{"formula": "cubic indium monophosphide", "sg": "F-43m", "case": "point defect B_In, neutral charge state", "xc": "DFT-r2SCAN", "d_B–P (4 nearest P) [Å]": 2.09, "spring constant along the B–P axis for each of the 4 nearest P atoms [eV/Å²]": 3.5}